First-principles data

Ta(NtBu)(NEt2)3 adsorbed on Si(100)-(2×1), with one OH and one H on each dimer, and every OH on the same side of the row, coverage 0.42 per nm², intact by ωB97M-V//r2SCAN+rVV10 (remark: not checked against measurements; at best metastable, as a reacted form is lower in r2SCAN+rVV10) -> adsorption energy (negative if bound) -1.17 eV
HI on clean Mo(110), associative (non-dissociative) adsorption at 0.89 nm⁻² by RPBE (remark: the same calculation in r2SCAN+rVV10 missed its lab check; at best metastable, as a reacted form is lower in r2SCAN+rVV10) -> adsorption energy (negative if bound) -0.35 eV
(benzene)(1,3-cyclohexadiene)ruthenium adsorbed on amorphous SiO2 with 4.1 OH per nm², coverage 0.69 per nm², intact by rev-vdW-DF2//r2SCAN+rVV10 (remark: the same calculation in r2SCAN+rVV10 missed its lab check; one small patch, and a learned potential made the glass; the surface is metastable, as it has a lower form) -> adsorption energy (negative if bound) -0.93 eV
SOCl2 adsorbate on NH2/NH-terminated β-Si3N4(0001) (6.0 NH2 nm⁻², 6.0 NH nm⁻²), associative (non-dissociative) adsorption at 0.67 nm⁻² by ωB97M-V//r2SCAN+rVV10 (remark: not checked against measurements) -> adsorption energy (negative if bound) -0.78 eV
MeSO3H adsorbed on hydroxylated monoclinic HfO2(-111), with 2.3 terminal OH and 2.3 bridging OH per nm², associative (non-dissociative) adsorption at 0.76 nm⁻² by ωB97M-V//r2SCAN+rVV10 (remark: not checked against measurements; at best metastable, as a reacted form is lower in r2SCAN+rVV10) -> adsorption energy (negative if bound) -1.63 eV
adsorption structure of CH2F2 on bare, non-hydroxylated α-Al2O3(0001), associative (non-dissociative) adsorption at 0.73 nm⁻² by r2SCAN+rVV10 (remark: not checked against measurements) -> adsorption energy (negative if bound) -0.95 eV
MoOI2 adspecies on the Si termination of Mo5Si3(110) by rev-vdW-DF2 (remark: this method missed its lab check) -> adsorption energy E_ads (negative = bound) -4.87 eV, E_f (vs. Mo(s), HI(g), H2O(g), H2(g)) -3.92 eV
COS on p(2×2)-O/Ir(111), 0.25 ML O in fcc hollows, associative (non-dissociative) adsorption at 0.98 nm⁻² by r2SCAN+rVV10 (remark: not checked against measurements; at best metastable, as a reacted form is lower in r2SCAN+rVV10) -> adsorption energy (negative if bound) -1.15 eV